Calculated properties

- Ba4CaMn2MoO12 (space group R3m, No. 160): r²SCAN+U net magnetic moment 0.00 μB/atom
- Ca2Cu3O5 (space group Cmmm): r2SCAN net magnetic moment 0.00 μB/atom
- La5V3O7Se6 (space group Pmmn): r2SCAN net magnetic moment 0.19 μB/atom
- Ca2RuO4 (space group Pbca): r2SCAN net magnetic moment 0.00 μB/atom
- Ba2LaCu2NbO8 (space group I4/mcm, No. 140): r2SCAN net magnetic moment 0.00 μB/atom
- NiFeS4 (space group P21/c, No. 14): r2SCAN net magnetic moment 0.00 μB/atom
- CaCu3Co4O12 (space group Im-3, No. 204): r2SCAN net magnetic moment 0.05 μB/atom
- CsVBr3 (space group P63/mmc): r²SCAN+U+rVV10 net magnetic moment 0.00 μB/atom
- NaCu3Ru4O12 (space group Im-3): r2SCAN net magnetic moment 0.30 μB/atom
- Ti3O5F (space group P-1, No. 2): r²SCAN+U net magnetic moment 0.11 μB/atom
- Nb2Co7 (space group Fmmm): r2SCAN net magnetic moment 1.08 μB/atom
- Sr2MnSn2O8 (space group C2/m, No. 12): r²SCAN+U net magnetic moment 0.00 μB/atom
- Sr2Co(BO3)2 (space group C2/m, No. 12): r²SCAN+U net magnetic moment 0.00 μB/atom
- Gd6WO12 (space group R-3): r2SCAN net magnetic moment 0.00 μB/atom
- Sr3LaMnCrO8 (space group Amm2, No. 38): r²SCAN+U net magnetic moment 0.00 μB/atom
- CrVW2O8 (space group Cmmm, No. 65): r²SCAN+U net magnetic moment 0.58 μB/atom